DFT results

| formula | symmetry | case | method | remark | hole mass (harmonic mean over directions) [m_e] |
|---|---|---|---|---|---|
| alpha-vanadia | - | sheet, 1 ML | PBE+D3(BJ) | - | 3.882 |
| ordered YTa0.5Nb0.5O4 | C222 | - | DFT-PBEsol | doubtful | 2.849 |
| ordered Sn0.25Ge0.25Si0.5O2 | Immm | - | DFT-PBE | - | 1.357 |
| ZrSn2S6 | - | sheet | DFT-PBE | - | 0.345 |